Computed values

Task: estimate the r2SCAN + harmonic transition-state theory result for a single O vacancy near where noncrystalline Al<sub>2</sub>O<sub>3</sub> meets the (11-20) face of ZnO (5.3 Å into the amorphous Al2O3 from interface 1, total charge +2, reaction: H in the O vacancy + H on a nearby anion → the vacancy + H2) (remark: one path at one site in one model; only H's modes are counted, with one too many at the saddle; no tunnelling; not checked against measurements).
Answer: reverse H/D kinetic isotope effect at 125 °C 1.1 and reverse H/D kinetic isotope effect at 400 °C 1.2

Task: estimate the r2SCAN + harmonic transition-state theory result for V_O near the a-HfO<sub>2</sub>/a-SiO<sub>2</sub> interface, model 2 (2.6 Å into the amorphous HfO2 from interface 1, total charge 0, reaction: the O vacancy + H2 → 2 H on its cations) (remark: one path at one site in one model; the products have a lower arrangement; only H's modes are counted; no tunnelling; not checked against measurements).
Answer: reverse H/D kinetic isotope effect at 125 °C 1.0 and reverse H/D kinetic isotope effect at 400 °C 1.0